First-principles data

crystal, space group, method, bulk modulus B0 [GPa]
cubic ScZr₃N₄, #221, r²SCAN, 254
tetragonal YBiTe, #129, r2SCAN+rVV10, 63
monoclinic Ge₂SiP₃, #12, r2SCAN+D4, 34
Ag2MgSiS4, Pc, r2SCAN+rVV10, 64